DFT results

formula & symmetry & system & method & remark & result \\
\hline
Mn$_{2}$Pd$_{3}$Ni & C2/m & uniaxially strained by -2.4% along [010] & DFT (PBEsol) & - & total magnetic moment per atom 1.50 μB/atom \\
Zr$_{5}$Ga$_{2}$C$_{3}$ & R-3m & - & hybrid DFT (HSE06) & - & DOS near E$_{F}$ (about ±0.2 eV) 0.229 states/eV per atom \\
Pt$_{4}$CuAl$_{3}$ & P2/m & lattice fixed to that of Ag$_{4}$CuAl$_{3}$ & DFT (r2SCAN) & - & DOS near E$_{F}$ (about ±0.2 eV) 0.304 states/eV per atom; G$_{Hill}$ 40.93 GPa; isotropic Young's modulus in the Voigt–Reuss–Hill (VRH) scheme 108.9 GPa; VRH Poisson's ratio 0.330; aggregate compressional wave velocity V$_{P}$ 3.640 km s⁻¹; transverse wave speed c$_{T}$ in a polycrystalline solid 1.832 km s⁻¹ \\
Pb$_{3}$Sn$_{2}$CdTe$_{6}$ & C2/m & external pressure of 1.5 GPa & SOGGA11 & - & V/N 30.6 Å^3/atom \\
W3S2Se2Te2 & P3m1 & -1% biaxial strain in the (0001) plane & rev-vdW-DF2 & - & V/N 21.5 Å^3/atom \\
CaAuZn2Ge & I4mm & - & hybrid DFT (HSE06) & - & calculated band-gap energy 0.00 eV \\
PdO$_{2}$F$_{2}$ & P-1 & +2.4% (100) biaxial strain, out-of-plane dimension fixed & r²SCAN+D3(BJ) & - & average nearest-neighbor distance ⟨d$_{NN}$⟩ 1.716 Å; d$_{min}$(O–first shell) 1.290 Å; maximum first-shell bond length around oxygen 1.290 Å \\
ordered Sr$_{0.5}$Ca$_{0.5}$F$_{2}$ & P4/mmm & -1% biaxial strain parallel to (001) & hybrid DFT (HSE06) & - & a-axis lattice constant 3.942 Å; c-axis length 17.10 Å; theoretical density 3.818 g/cm³; average nearest-neighbor distance ⟨d$_{NN}$⟩ 2.424 Å; d$_{min}$(Sr–first shell) 2.473 Å; maximum first-shell bond length around strontium 2.475 Å \\
Ga$_{2}$AlB$_{2}$N$_{5}$ & Imm2 & shear strain of +1.8% between the [010] and [001] directions & MACE-MPA-0+D3(BJ) (machine-learned potential) & - & strain energy 1.650 meV per atom; shear stress 3.379 GPa \\
CO$_{2}$ & Pnma & relaxed from Pnma & HSE06+D3 & - & calculated band-gap energy 8.37 eV \\
WAs & Pnma & - & DFT (r2SCAN) & - & theoretical density 13.13 g/cm³; average nearest-neighbor distance ⟨d$_{NN}$⟩ 2.555 Å; a-axis lattice constant 6.108 Å; lattice parameter b 3.403 Å; c-axis length 6.296 Å; avg. NN distance at the W site (6 neighbors) 2.610 Å \\
Ru$_{6}$AgCu & C2/m & - & hybrid DFT (HSE06) & - & calculated band-gap energy 0.00 eV \\
PtN$_{2}$O$_{2}$ & R-3m & - & r²SCAN+rVV10 & doubtful: two programs disagree under rev-vdW-DF2 & c-axis length 23.29 Å \\
C$_{12}$H$_{10}$Cl$_{2}$CdN$_{2}$O$_{4}$ & P-1 & - & HSE06+D3 & - & calculated minimum direct band gap 3.877 eV \\
WCoSr$_{2}$O$_{6}$ & I4/m & - & DFT-LDA & - & total magnetic moment per atom 0.30 μB/atom \\
Na$_{4}$GaCl$_{5}$ & C2/m & +2% biaxial strain parallel to (001) & DFT (PBEsol) & - & harmonic mean of the directional hole effective masses 2.240 m₀; strain energy 2.128 meV per atom; mean in-plane stress σ$_{∥}$ (positive = tensile) 0.882 GPa \\